Simulation summary

r²SCAN+rVV10 predicts that amorphous Si62Ge24B14 oxide (remark: a learned potential made the glass; this method failed its lab check; its conductivities tend to be low) has a k_AF (T = 300 K) of 0.705 W/m-K and a coefficient of thermal diffusivity at 300 K of 0.419 mm²/s.
r²SCAN+rVV10 gives a-Sn₉Sb₁₆Se₇₅ (remark: a learned potential made the glass; this method failed its lab check; its conductivities tend to be low) a k_AF (T = 300 K) of 0.146 W/m-K and a coefficient of thermal diffusivity at 300 K of 0.111 mm²/s.
r²SCAN+rVV10 predicts that amorphous 70HfO₂·30SiO₂ (remark: a learned potential made the glass; this method failed its lab check; its conductivities tend to be low) has a k_AF (T = 300 K) of 0.688 W/m-K and a coefficient of thermal diffusivity at 300 K of 0.300 mm²/s.
r²SCAN+rVV10 gives amorphous 77La₂O₃·23Lu₂O₃ (remark: a learned potential made the glass; this method failed its lab check; its conductivities tend to be low) a k_AF (T = 300 K) of 0.711 W/m-K and a coefficient of thermal diffusivity at 300 K of 0.340 mm²/s.
r²SCAN+rVV10 predicts that amorphous 78SnO₂·22Ga₂O₃ (remark: a learned potential made the glass; this method failed its lab check; its conductivities tend to be low) has a k_AF (T = 300 K) of 0.849 W/m-K and a coefficient of thermal diffusivity at 300 K of 0.340 mm²/s.
r²SCAN+rVV10 predicts that a-C₈₀H₂₀ (at.%, mass density 2.340 g cm⁻³) (remark: a learned potential made the glass; this method failed its lab check; its conductivities tend to be low) has a k_AF (T = 300 K) of 1.60 W/m-K and a coefficient of thermal diffusivity at 300 K of 0.847 mm²/s.
r²SCAN+rVV10 gives a-Ge₃₅S₆₅ (remark: a learned potential made the glass; this method failed its lab check; its conductivities tend to be low) a k_AF (T = 300 K) of 0.232 W/m-K and a coefficient of thermal diffusivity at 300 K of 0.176 mm²/s.
r²SCAN+rVV10 gives amorphous La66Zr34 oxide (remark: a learned potential made the glass; this method failed its lab check; its conductivities tend to be low) a k_AF (T = 300 K) of 0.773 W/m-K and a coefficient of thermal diffusivity at 300 K of 0.351 mm²/s.
r²SCAN+rVV10 gives a-As₁₈Sb₂₂Se₆₀ (remark: a learned potential made the glass; this method failed its lab check; its conductivities tend to be low) a k_AF (T = 300 K) of 0.159 W/m-K and a coefficient of thermal diffusivity at 300 K of 0.119 mm²/s.
r²SCAN+rVV10 gives amorphous 79Al₂O₃·21B₂O₃ (remark: a learned potential made the glass; this method failed its lab check; its conductivities tend to be low) a k_AF (T = 300 K) of 1.31 W/m-K and a coefficient of thermal diffusivity at 300 K of 0.547 mm²/s.
r²SCAN+rVV10 predicts that amorphous Ge5Te66Se29 (remark: a learned potential made the glass; this method failed its lab check; its conductivities tend to be low) has a k_AF (T = 300 K) of 0.137 W/m-K and a coefficient of thermal diffusivity at 300 K of 0.119 mm²/s.
r²SCAN+rVV10 gives a-Ge₆Te₅₉Se₃₅ (remark: a learned potential made the glass; this method failed its lab check; its conductivities tend to be low) a k_AF (T = 300 K) of 0.135 W/m-K and a coefficient of thermal diffusivity at 300 K of 0.114 mm²/s.
r²SCAN+rVV10 predicts that a-Al₀.₆La₀.₃₃Mg₀.₀₇O₁.₀₄₇N₀.₂₇₈ (remark: a learned potential made the glass; this method failed its lab check; its conductivities tend to be low) has a k_AF (T = 300 K) of 0.881 W/m-K and a coefficient of thermal diffusivity at 300 K of 0.400 mm²/s.
r²SCAN+rVV10 gives a-Ge₂₇Te₁₇Se₅₆ (remark: a learned potential made the glass; this method failed its lab check; its conductivities tend to be low) a k_AF (T = 300 K) of 0.136 W/m-K and a coefficient of thermal diffusivity at 300 K of 0.111 mm²/s.
r²SCAN+rVV10 predicts that amorphous 80.2ZrO₂·7Al₂O₃·12.8SiO₂ (remark: a learned potential made the glass; this method failed its lab check; its conductivities tend to be low) has a k_AF (T = 300 K) of 0.992 W/m-K and a coefficient of thermal diffusivity at 300 K of 0.404 mm²/s.
r²SCAN+rVV10 gives a-Ge₁₈Se₂₄S₅₈ (remark: a learned potential made the glass; this method failed its lab check; its conductivities tend to be low) a k_AF (T = 300 K) of 0.144 W/m-K and a coefficient of thermal diffusivity at 300 K of 0.109 mm²/s.
r²SCAN+rVV10 predicts that amorphous 71TiO₂·29ZrO₂ (remark: a learned potential made the glass; this method failed its lab check; its conductivities tend to be low) has a k_AF (T = 300 K) of 1.11 W/m-K and a coefficient of thermal diffusivity at 300 K of 0.424 mm²/s.
r²SCAN+rVV10 predicts that a-In₁₄Ge₁₁Te₇₅ (remark: a learned potential made the glass; this method failed its lab check; its conductivities tend to be low) has a k_AF (T = 300 K) of 0.129 W/m-K and a coefficient of thermal diffusivity at 300 K of 0.112 mm²/s.
r²SCAN+rVV10 predicts that amorphous 55.2ZnO·40.6SnO₂·4.2Ga₂O₃ (remark: a learned potential made the glass; this method failed its lab check; its conductivities tend to be low) has a k_AF (T = 300 K) of 0.830 W/m-K and a coefficient of thermal diffusivity at 300 K of 0.315 mm²/s.
r²SCAN+rVV10 predicts that amorphous Ge23As18Sb18Se41 (remark: a learned potential made the glass; this method failed its lab check; its conductivities tend to be low) has a k_AF (T = 300 K) of 0.155 W/m-K and a coefficient of thermal diffusivity at 300 K of 0.112 mm²/s.
r²SCAN+rVV10 predicts that a-B₇₈N₂₂ (mass density 2.094 g cm⁻³) (remark: a learned potential made the glass; the alloy has partly unmixed; this method failed its lab check; its conductivities tend to be low) has a k_AF (T = 300 K) of 1.38 W/m-K and a coefficient of thermal diffusivity at 300 K of 0.645 mm²/s.
r²SCAN+rVV10 predicts that a-Ge₁₀Sb₂₁Te₅₉Se₁₀ (remark: a learned potential made the glass; this method failed its lab check; its conductivities tend to be low) has a k_AF (T = 300 K) of 0.150 W/m-K and a coefficient of thermal diffusivity at 300 K of 0.127 mm²/s.
r²SCAN+rVV10 gives a-Si₁₁B₈₀N₉ (mass density 1.850 g cm⁻³) (remark: a learned potential made the glass; this method failed its lab check; its conductivities tend to be low) a k_AF (T = 300 K) of 0.950 W/m-K and a coefficient of thermal diffusivity at 300 K of 0.487 mm²/s.
r²SCAN+rVV10 gives amorphous 63.6HfO₂·22.7ZrO₂·10.8La₂O₃·2.8Y₂O₃ (remark: a learned potential made the glass; this method failed its lab check; its conductivities tend to be low) a k_AF (T = 300 K) of 0.841 W/m-K and a coefficient of thermal diffusivity at 300 K of 0.344 mm²/s.
r²SCAN+rVV10 predicts that amorphous 69SiO₂·31GeO₂ (remark: a learned potential made the glass; this method failed its lab check; its conductivities tend to be low) has a k_AF (T = 300 K) of 0.747 W/m-K and a coefficient of thermal diffusivity at 300 K of 0.440 mm²/s.
r²SCAN+rVV10 gives amorphous Y55Hf45 oxynitride with 27% N (remark: a learned potential made the glass; this method failed its lab check; its conductivities tend to be low) a k_AF (T = 300 K) of 0.818 W/m-K and a coefficient of thermal diffusivity at 300 K of 0.352 mm²/s.
r²SCAN+rVV10 predicts that a-Si₃₆C₂₀N₂₈H₁₆ (mass density 2.019 g cm⁻³) (remark: a learned potential made the glass; this method failed its lab check; its conductivities tend to be low) has a k_AF (T = 300 K) of 0.769 W/m-K and a coefficient of thermal diffusivity at 300 K of 0.484 mm²/s.
r²SCAN+rVV10 gives a-Si₄₅C₅₅ (mass density 2.660 g cm⁻³) (remark: a learned potential made the glass; the glass is under strong stress; this method failed its lab check; its conductivities tend to be low) a k_AF (T = 300 K) of 1.39 W/m-K and a coefficient of thermal diffusivity at 300 K of 0.675 mm²/s.
r²SCAN+rVV10 predicts that a-As₆Sb₈Te₈₆ (remark: a learned potential made the glass; this method failed its lab check; its conductivities tend to be low) has a k_AF (T = 300 K) of 0.145 W/m-K and a coefficient of thermal diffusivity at 300 K of 0.128 mm²/s.
r²SCAN+rVV10 predicts that a-Ge₄₀Te₂₁Se₁₈S₂₁ (remark: a learned potential made the glass; this method failed its lab check; its conductivities tend to be low) has a k_AF (T = 300 K) of 0.172 W/m-K and a coefficient of thermal diffusivity at 300 K of 0.126 mm²/s.
r²SCAN+rVV10 predicts that a-Ge₁₅Te₃₅S₅₀ (remark: a learned potential made the glass; this method failed its lab check; its conductivities tend to be low) has a k_AF (T = 300 K) of 0.141 W/m-K and a coefficient of thermal diffusivity at 300 K of 0.112 mm²/s.
r²SCAN+rVV10 gives amorphous Y79Al21 oxynitride with 7% N (remark: a learned potential made the glass; this method failed its lab check; its conductivities tend to be low) a k_AF (T = 300 K) of 0.900 W/m-K and a coefficient of thermal diffusivity at 300 K of 0.391 mm²/s.